DFT results

| compound | space group | case | theory | remark | result |
|---|---|---|---|---|---|
| rutile TiO2 with 2 Ga for Ti and 1 Mo for Ti in 8 formula units | - | lowest arrangement found, stress-free, space group Imm2, the ideal rutile cell's axes a ≤ b, single domain at 0 K and fixed strain | r2SCAN+rVV10 with PBEsol's Born charges and ε∞ | this method missed its lab check; the cell is polar, so this may be a frozen ferroelectric's response; undoped rutile TiO2 comes out much too soft | ΔD/(ε0 ΔE) along b between E = ±1 MV/cm 75.5; induced polarization along b at 1 MV/cm (stiffer sense) 6.52 μC/cm2; ESD at 1 MV/cm along b (stiffer bias polarity) 3.12 J/cm³; electric-field-induced polarisation under 1 MV/cm in the more polarisable sense of the b axis 6.67 μC/cm2; stored energy density at 1 MV/cm along the b axis for the softer field polarity 3.22 J/cm³ |
| an intermediate of the gas-phase ligand exchange Nb(CH3O)5 + Al(CH3)3 → Nb(CH3O)4(CH3) + Al(CH3O)(CH3)2 | - | singlet, with both the old and the new bonds | ωB97X-D3(BJ) | - | length of the Nb–O bond that is cleaved in the reaction 2.13 Å; Mayer bond order for the niobium–oxygen bond that undergoes cleavage in the reaction 0.43; length of the Al–C bond that is cleaved in the reaction 2.08 Å; Mayer bond order for the aluminum–carbon bond that undergoes cleavage in the reaction 0.64; Nb–C separation for the bond created by the reaction 2.52 Å; MBO(Nb–C) for the bond formed during the reaction 0.53 |
| isolated neutral O–Cl atom pair | - | b = 0 trajectory on the lowest electronic state found, as a function of relative translational energy | scalar-relativistic PBE0 | not checked against measurements | distance of closest approach r0 at E = 1 eV 1.222 Å; distance of closest approach r0 at E = 3 eV 1.171 Å; distance of closest approach r0 at E = 10 eV 1.066 Å; distance of closest approach r0 at E = 30 eV 0.924 Å; distance of closest approach r0 at E = 100 eV 0.738 Å; distance of closest approach r0 at E = 300 eV 0.543 Å |
| Al | Fm-3m | Hf on Al's site at the intrinsic stacking fault on (111), relative to its site in the bulk | PBEsol on rescaled r2SCAN geometries (VASP) | not checked against measurements; the reference site may not be converged | relative energy of the site with local hexagonal stacking at a distance of 1.2 Å from the middle of the fault -0.140 eV; E_seg (cubic stacking, 3.5 Å from the fault midplane) -0.062 eV |
| 7 at.% F-doped silica glass (SiOF) modeled as Si36F8O68 | - | across 5 models of 112 atoms each | r2SCAN+rVV10 | the glass is a bond-switching model | density 2.19 g/cm³ |
| ZnO (wurtzite), Sr content 16.7% of cation sites | - | σ = 0, single SQS configuration, Zn40Sr8O48 | HSE06 hybrid DFT | not checked against measurements | static k value perpendicular to the c-axis at fixed strain 8.59; static dielectric tensor component ε33 at fixed strain 9.93 |
| polar orthorhombic (Pca21) Hf0.5Zr0.5O2 with Ce on 6.25% of the cation sites | - | (001) film at -3% biaxial strain, one quasi-random Hf15Zr15Ce2O64 cell, uniform polarization reversal with oxygen crossing the cation planes, through Pbcm | DFT-LDA | not checked against measurements | polarisation switching barrier 107.1 meV per formula unit; energy of the switched state relative to the initial state, with the dopant sites unchanged -0.4 meV per formula unit; ½ΔP on switching, c-axis component 69.0 μC/cm2 |
| Si0.5Ge0.5(100)-(2×1) with one H per dimer atom, after I substitution of 0.8 H per nm² | - | reaction H(surface) + 1/2 I2(g) → I(surface) + 1/2 H2(g), periodic surface cell, 1.23 nm² in area | HSE06//r2SCAN+rVV10 | r2SCAN+rVV10 missed its lab check on metals; one random arrangement of the alloy | mean energy of reaction for building up this coverage from zero -0.87 eV |